compound & space group & theory & formation enthalpy [eV/atom] \\
\hline
BiSSbTe2 & R3m & rev-vdW-DF2 & -0.24 \\
AgCu2S4Sb & I-4 & r2SCAN+rVV10 & -0.24 \\
AgInSe3Zn & C2221 & HSE06 & -0.64 \\
β-AgGaO2 & - & HSE06 & -1.24 \\
Al4Mo & Cm & r²SCAN & -0.26 \\
Sr3In11 & Immm & r²SCAN & -0.42 \\
P4TiW3 & Pm & r²SCAN & -0.62 \\
Au2CuSbTe4 & I-42m & r2SCAN+rVV10 & 0.02 \\